[r²SCAN] β-Ga2O3 (space group C2/m), S on O's site next to interstitial O, charge 0, at a 3-fold site of O, Cs symmetry, atom: the defect's O, with 1 S, 2 Ga and 3 O as neighbours: single-atom spring constant k_max along the stiffest direction with all other atoms clamped = 46.4 eV/Å², intermediate principal value of the onsite force-constant tensor Φii (all other atoms clamped) = 17.5 eV/Å², on-site IFC (softest axis, other atoms fixed) = 7.51 eV/Å²
[r²SCAN on HSE06 geometries] diamond-cubic Ge (space group Fd-3m), vacancy of Ge next to interstitial H, at the measured lattice, charge -2, spin 1/2, about Cs symmetry, nucleus: Ge with 4 Ge at 2.45 to 2.46 Å, 4.27 Å from the atom with the most spin, mean of 2 alike (remark: probably depends on the cell's size; sensitive to the k-mesh): Voronoi atomic spin population ρ = 0.019 electrons
[DD-PBE0 on HSE06 geometries] α-aluminium oxide (space group R-3c), Ga_Al-Ga_Al, charge -1, spin 1/2, about C1 symmetry, nucleus: O with 2 Al at 1.79 to 1.86 Å and 2 Ga at 1.99 to 2.00 Å, 2.0 Å from the atom with the most spin (remark: this charge is never the stable one): Fermi contact hyperfine coupling a_iso of ¹⁷O = -189 MHz, ¹⁷O dipolar hyperfine coupling T (A∥ = a_iso + 2T) = -16.4 MHz, Voronoi atomic spin population ρ = 0.110 electrons
[HSE06] interstitial O in amorphous Ga-Zn oxide (Ga:Zn = 2:1), at a site where it rests at charge 0 as a peroxide ion, with O bonded to Ga at 1.96 Å, Zn at 2.02 Å, and O bonded to Zn at 1.98 Å, Ga at 1.98 Å, Fermi level at the conduction band minimum, against ½O2 (remark: a learned potential made the glass; not checked against measurements, and a related check on crystals missed; one site in one model; includes a lasting rearrangement of the glass): E_form, charge state -2 = -2.18 eV